First-principles data

MACE-MPA-0 (machine-learned potential) run on Al4SbSe3 (space group I4/mmm) finished: Hill-averaged shear modulus GH = 33.57 GPa, E_Hill = 84.99 GPa, elastic stiffness constant C11 = 128.9 GPa, elastic stiffness constant C12 = 25.99 GPa, elastic stiffness constant C13 = 25.10 GPa, elastic stiffness constant C33 = 133.9 GPa
PET-OMat-S (machine-learned potential) run on Ga2NbV2 (space group P4/mbm) finished: Hill-averaged shear modulus GH = 40.24 GPa, E_Hill = 111.1 GPa, elastic stiffness constant C11 = 194.2 GPa, elastic stiffness constant C12 = 190.0 GPa, elastic stiffness constant C13 = 103.0 GPa, elastic stiffness constant C33 = 227.1 GPa
SOGGA run on ZnHg5S2Te4 (space group P3m1) finished: Hill-averaged shear modulus GH = 14.75 GPa, E_Hill = 40.18 GPa, elastic stiffness constant C11 = 71.61 GPa, elastic stiffness constant C12 = 36.61 GPa, elastic stiffness constant C13 = 34.51 GPa, elastic stiffness constant C33 = 83.25 GPa
GGA-PBEsol run on MnCoFe2Ni2 (space group P2/m) finished: Hill-averaged shear modulus GH = 119.9 GPa, E_Hill = 305.6 GPa, largest local spin magnetic moment μ_spin = 2.248 μB, isotropic Poisson ratio (VRH) = 0.275, longitudinal wave velocity of the polycrystalline aggregate = 6.527 km s⁻¹, transverse elastic wave velocity in the polycrystal = 3.638 km s⁻¹
PET-OMAD-S (machine-learned potential) run on K4LiCuAsBi (space group Cm) finished: Hill-averaged shear modulus GH = 9.56 GPa, E_Hill = 23.99 GPa, isotropic Poisson ratio (VRH) = 0.254, longitudinal wave velocity of the polycrystalline aggregate = 2.927 km s⁻¹, transverse elastic wave velocity in the polycrystal = 1.680 km s⁻¹, elastic Debye temperature θD = 176.3 K
r²SCAN+rVV10 run on SnO (tin(II) oxide) (space group Pnma) finished: Hill-averaged shear modulus GH = 14.71 GPa, E_Hill = 35.77 GPa, isotropic Poisson ratio (VRH) = 0.216
MACE-MPA-0 (machine-learned potential) run on hexagonal close-packed aluminium finished: Hill-averaged shear modulus GH = 18.82 GPa, E_Hill = 52.19 GPa, elastic stiffness constant C11 = 118.5 GPa, elastic stiffness constant C12 = 68.37 GPa, elastic stiffness constant C13 = 52.70 GPa, elastic stiffness constant C33 = 108.8 GPa [measured: Al (Fm-3m): shear modulus 24.5 GPa, Young's modulus 70 GPa (thin rod)]
PET-OMat-S (machine-learned potential) run on Y4Ga3Sn (space group Pmm2) finished: Hill-averaged shear modulus GH = 38.16 GPa, E_Hill = 95.79 GPa, isotropic Poisson ratio (VRH) = 0.255, longitudinal wave velocity of the polycrystalline aggregate = 4.528 km s⁻¹, transverse elastic wave velocity in the polycrystal = 2.596 km s⁻¹, elastic Debye temperature θD = 293.4 K
r²SCAN+rVV10 run on MnMoS4Cl (space group P4/nmm) finished: Hill-averaged shear modulus GH = 13.96 GPa, E_Hill = 36.15 GPa, largest local spin magnetic moment μ_spin = 3.760 μB, isotropic Poisson ratio (VRH) = 0.295
SevenNet-0 (machine-learned potential) run on PtFeBa2O6 (space group Fm-3m) finished: Hill-averaged shear modulus GH = 63.65 GPa, E_Hill = 166.8 GPa, isotropic Poisson ratio (VRH) = 0.310, longitudinal wave velocity of the polycrystalline aggregate = 5.500 km s⁻¹, transverse elastic wave velocity in the polycrystal = 2.885 km s⁻¹, elastic Debye temperature θD = 403.5 K
PET-OMat-S (machine-learned potential) run on Ni2ZrCoSi4 (space group Pmm2) (remark: doubtful: it relaxed to a cell whose proportions differ from the given one's by over 8%) finished: Hill-averaged shear modulus GH = 52.44 GPa, E_Hill = 141.4 GPa, isotropic Poisson ratio (VRH) = 0.348, longitudinal wave velocity of the polycrystalline aggregate = 6.110 km s⁻¹, transverse elastic wave velocity in the polycrystal = 2.948 km s⁻¹, elastic Debye temperature θD = 418.9 K
r²SCAN+D3(BJ) run on ZrAg2Cl6 (space group R-3) finished: Hill-averaged shear modulus GH = 7.29 GPa, E_Hill = 19.82 GPa, elastic stiffness constant C11 = 33.30 GPa, elastic stiffness constant C12 = 21.24 GPa, elastic stiffness constant C13 = 16.83 GPa
PET-OMat-S (machine-learned potential) run on Sr5CaAl4 (space group P4/mmm) finished: Hill-averaged shear modulus GH = 13.51 GPa, E_Hill = 33.66 GPa, elastic stiffness constant C11 = 34.00 GPa, elastic stiffness constant C12 = 16.50 GPa, elastic stiffness constant C13 = 18.33 GPa, elastic stiffness constant C33 = 25.79 GPa
MACE-MPA-0 (machine-learned potential) run on TaAl2NaO6 (space group R-3) finished: Hill-averaged shear modulus GH = 56.00 GPa, E_Hill = 147.5 GPa, elastic stiffness constant C11 = 258.5 GPa, elastic stiffness constant C12 = 70.17 GPa, elastic stiffness constant C13 = 53.66 GPa, elastic stiffness constant C33 = 344.6 GPa
PET-OMat-S (machine-learned potential) run on W5Ta7 (space group Cmmm) finished: Hill-averaged shear modulus GH = 62.99 GPa, E_Hill = 172.7 GPa, isotropic Poisson ratio (VRH) = 0.370, longitudinal wave velocity of the polycrystalline aggregate = 4.182 km s⁻¹, transverse elastic wave velocity in the polycrystal = 1.897 km s⁻¹, elastic Debye temperature θD = 246.3 K
MACE-MPA-0 (machine-learned potential) run on YTeS (space group Cm) finished: Hill-averaged shear modulus GH = 20.19 GPa, E_Hill = 53.11 GPa, isotropic Poisson ratio (VRH) = 0.315, longitudinal wave velocity of the polycrystalline aggregate = 3.996 km s⁻¹, transverse elastic wave velocity in the polycrystal = 2.076 km s⁻¹, elastic Debye temperature θD = 224.2 K
PET-OMat-S (machine-learned potential) run on WHfSiGe (space group P21/m) (remark: doubtful: it relaxed to a cell whose proportions differ from the given one's by over 8%) finished: Hill-averaged shear modulus GH = 62.35 GPa, E_Hill = 164.8 GPa, isotropic Poisson ratio (VRH) = 0.321, longitudinal wave velocity of the polycrystalline aggregate = 4.501 km s⁻¹, transverse elastic wave velocity in the polycrystal = 2.309 km s⁻¹, elastic Debye temperature θD = 302.8 K
rVV10 run on C6H5IN2 (space group P-1) finished: Hill-averaged shear modulus GH = 3.87 GPa, E_Hill = 10.14 GPa, isotropic Poisson ratio (VRH) = 0.311
PET-OMAD-S (machine-learned potential) run on TiLiNO (space group Pmmn) finished: Hill-averaged shear modulus GH = 107.6 GPa, E_Hill = 262.0 GPa, isotropic Poisson ratio (VRH) = 0.218, longitudinal wave velocity of the polycrystalline aggregate = 8.711 km s⁻¹, transverse elastic wave velocity in the polycrystal = 5.231 km s⁻¹, elastic Debye temperature θD = 829.5 K
CHGNet 0.3.0 (machine-learned potential) run on TaNi2YO6 (space group R3), at the lattice parameters of ScNi2TaO6 finished: Hill-averaged shear modulus GH = 43.30 GPa, E_Hill = 120.5 GPa, elastic stiffness constant C11 = 275.2 GPa, elastic stiffness constant C12 = 203.3 GPa, elastic stiffness constant C13 = 150.5 GPa, elastic stiffness constant C33 = 189.0 GPa
EAM (force field) run on Pt3Co4 (space group I4/mmm) (remark: doubtful: the cell is unstable against strain in DFT) finished: Hill-averaged shear modulus GH = 61.70 GPa, E_Hill = 168.4 GPa, elastic stiffness constant C11 = 325.8 GPa, elastic stiffness constant C12 = 163.5 GPa, elastic stiffness constant C13 = 189.5 GPa, elastic stiffness constant C33 = 202.5 GPa
SevenNet-0 (machine-learned potential) run on InV2N (space group P63/mmc) finished: Hill-averaged shear modulus GH = 33.58 GPa, E_Hill = 91.70 GPa, elastic stiffness constant C11 = 152.7 GPa, elastic stiffness constant C12 = 87.00 GPa, elastic stiffness constant C13 = 92.45 GPa, elastic stiffness constant C33 = 178.8 GPa
GGA-PBEsol run on CuYTe2 (space group P-3m1) finished: Hill-averaged shear modulus GH = 26.62 GPa, E_Hill = 70.06 GPa, elastic stiffness constant C11 = 95.99 GPa, elastic stiffness constant C12 = 38.10 GPa, elastic stiffness constant C13 = 46.02 GPa, elastic stiffness constant C33 = 124.7 GPa
r2SCAN meta-GGA run on KHF2 (space group P63/mmc), on the lattice of TlHF2 finished: Hill-averaged shear modulus GH = 6.55 GPa, E_Hill = 16.42 GPa, elastic stiffness constant C11 = 19.00 GPa, elastic stiffness constant C12 = 4.96 GPa, elastic stiffness constant C13 = 5.68 GPa